Compound & Space group & Case & Functional & Remark & Result \\
\hline
4H-silicon carbide & P63mc & P_Si-V_Si, most stable configuration on the diffusion path & DFT (r2SCAN) & a rival form or path lies close; the supercell may bias an open shell's anisotropy; not checked against measurements & lowest principal value of the elastic dipole (positive if it expands the crystal) (charge -2, Fermi level at the valence band top) -5.0 eV; middle principal value of the elastic dipole (positive if it expands the crystal) (charge -2, Fermi level at the valence band top) 2.9 eV; highest principal value of the elastic dipole (positive if it expands the crystal) (charge -2, Fermi level at the valence band top) 7.1 eV \\
monoclinic hafnium oxide & P21/c & Pb_Hf defect, most stable configuration of each charge state & hybrid DFT (HSE06) & the supercell may bias an open shell's anisotropy; not checked against measurements & lowest principal value of the elastic dipole (positive if it expands the crystal) (charge +1, Fermi level at the valence band top) 3.4 eV; middle principal value of the elastic dipole (positive if it expands the crystal) (charge +1, Fermi level at the valence band top) 7.4 eV; highest principal value of the elastic dipole (positive if it expands the crystal) (charge +1, Fermi level at the valence band top) 10.9 eV \\
alpha-Al2O3 & R-3c & interstitial Mg, in the lowest form on its migration path & hybrid DFT (HSE06) & not checked against measurements & lowest principal value of the elastic dipole (positive if it expands the crystal) (charge +2, Fermi level at the valence band top) 5.9 eV; middle principal value of the elastic dipole (positive if it expands the crystal) (charge +2, Fermi level at the valence band top) 5.9 eV; highest principal value of the elastic dipole (positive if it expands the crystal) (charge +2, Fermi level at the valence band top) 39.8 eV \\
wurtzite AlN & P63mc & vacancy of Al next to a vacancy of N, in its lowest form at each charge & hybrid DFT (HSE06) & not checked against measurements & lowest principal value of the elastic dipole (positive if it expands the crystal) (charge -2, Fermi level at the valence band top) -12.4 eV; middle principal value of the elastic dipole (positive if it expands the crystal) (charge -2, Fermi level at the valence band top) 9.6 eV; highest principal value of the elastic dipole (positive if it expands the crystal) (charge -2, Fermi level at the valence band top) 12.7 eV \\